Calculated properties

| compound | case | functional | remark | result |
|---|---|---|---|---|
| Ti in place of one Co atom in the top plane of the ferromagnetic Co(0001) surface | - | BEEF-vdW on rescaled rev-vdW-DF2 geometries | the same calculation in rev-vdW-DF2 missed its lab check on pure metals | E_sub (Ti from Ti(s), Co to FM Co(s)) -0.61 eV; E_seg (vs. equivalent site 4.0 Å deep, negative when this site is preferred) -0.10 eV |
| Sn substituted at the Cu position in non-crystalline Cu₅₀Ta₅₀ | mean over sites | PBEsol on r²SCAN geometries | not checked against measurements; a learned potential made the glass; only 2 sites gave a value | substitutional energy with respect to bulk tin and bulk copper 0.24 eV |
| Sb_W defect 3.1 Å beneath the Si-terminated surface of tetragonal WSi₂(112) | - | RPBE on rescaled rev-vdW-DF2 geometries | the same calculation in rev-vdW-DF2 missed its lab check on pure metals; metastable, as a structure with a displaced host atom lies over 1 eV lower | substitution energy of Sb for W (Sb referenced to gas-phase SbH₃ minus 3/2 H₂, W to solid W) 3.13 eV; E_seg (vs. equivalent site 5.1 Å deep, negative when this site is preferred) -0.98 eV |
| substitutional F on the Ta site 3.3 Å below the N-terminated ε-TaN(101̄1) surface | F relaxes off the site | rev-vdW-DF2 | this method missed its lab check on pure metals | reaction energy for substituting F for Ta, consuming HF(g) and yielding ½ H₂(g) and Ta(s) 4.39 eV |
| one aluminum atom substituting for nickel in the uppermost plane of the nickel-terminated (100) face of delta-Ni₂Si | axes b < a < c | RPBE on rescaled rev-vdW-DF2 geometries | the same calculation in rev-vdW-DF2 missed its lab check on pure metals; the clean slab may be magnetic | E_sub (Al from Al(s), Ni to FM Ni(s)) -0.15 eV |
| Hf in place of one W atom in the top plane of the W(100) surface | - | r²SCAN+rVV10 on rescaled rev-vdW-DF2 geometries | the same calculation in rev-vdW-DF2 missed its lab check on pure metals | substitution energy of Hf for W relative to bulk Hf and bulk W -1.57 eV; E_seg (vs. equivalent site 4.6 Å deep, negative when this site is preferred) -1.77 eV |
| Mo-doped Rh(110) (one substitutional dopant, site 4.0 Å below the surface) | - | RPBE on rescaled rev-vdW-DF2 geometries | the same calculation in rev-vdW-DF2 missed its lab check on pure metals | substitution energy of Mo for Rh relative to bulk Mo and bulk Rh -1.07 eV; E_seg (vs. equivalent site 5.2 Å deep, negative when this site is preferred) -0.09 eV |
| As in place of one Sc atom 2.6 Å below the Sc-terminated ScSi(010) surface | axes c < a < b | RPBE on rescaled rev-vdW-DF2 geometries | the same calculation in rev-vdW-DF2 missed its lab check on pure metals | substitution energy of As for Sc (As referenced to gas-phase AsH₃ minus 3/2 H₂, Sc to solid Sc) 2.29 eV; E_seg (vs. equivalent site 4.8 Å deep, negative when this site is preferred) -0.18 eV |
| S_Al defect in the topmost plane of the Al-terminated (110) surface of Al₃Ta | - | BEEF-vdW on rescaled rev-vdW-DF2 geometries | the same calculation in rev-vdW-DF2 missed its lab check on pure metals | E_sub (S from H₂S(g) − H₂(g), Al to Al(s)) -0.09 eV; E_seg (vs. equivalent site 5.3 Å deep, negative when this site is preferred) -1.95 eV |
| Ru in place of one Cu atom 5.4 Å below the Cu(100) surface | - | rev-vdW-DF2 | this method missed its lab check on pure metals | substitution energy of Ru for Cu relative to bulk Ru and bulk Cu 0.97 eV |
| Ge-substituted C54-TiSi₂(111) (Si-terminated, one Si → Ge, site depth 4.4 Å) | axes a < b < c | BEEF-vdW on rescaled rev-vdW-DF2 geometries | the same calculation in rev-vdW-DF2 missed its lab check on pure metals; the clean surface is partly reconstructed | substitution energy of Ge for Si relative to bulk Ge and bulk Si 0.40 eV |
| In_Si defect in the topmost plane of the Si-terminated (111) surface of NiSi₂ | - | r²SCAN+rVV10 on rescaled rev-vdW-DF2 geometries | the same calculation in rev-vdW-DF2 missed its lab check on pure metals | substitution energy of In for Si (In referenced to gas-phase InH₃ minus 3/2 H₂, Si to solid Si) -2.15 eV; E_seg (vs. equivalent site 4.6 Å deep, negative when this site is preferred) -1.00 eV |